DFT results

Calculations on SrY$_2$H$_8$ in Immm, No. 71 with HSE06 yield a calculated least direct gap of 2.36 eV and a calculated band gap with spin-orbit coupling of 1.70 eV.

Calculations on Nb$_{12}$ZnSn$_3$ in Pmmm, No. 47 with r²SCAN yield an electrons per atom (filled shells, Sn 5p) of 2.8 and a band centre from the Fermi level (filled shells, Sn 5p) of -3.25 eV.

Calculations on SrIr$_2$Ga$_9$ in P6/mmm, No. 191 with r²SCAN yield an elastic constant (C11) of 175 GPa, an elastic constant (C12) of 94.9 GPa, an elastic constant (C13) of 44.2 GPa, an elastic constant (C33) of 121 GPa and an elastic constant (C44) of 49.3 GPa.

With r²SCAN+rVV10, we obtain for C$_{10}$H$_{11}$BrN$_4$ in P-1, No. 2 a bulk over shear modulus of 2.78, a longitudinal sound speed of 3.34 km/s, a transverse sound speed of 1.65 km/s, a mean sound speed of 1.85 km/s, a Debye temperature of 255 K and a minimum lattice thermal conductivity of 0.79 W/(m K).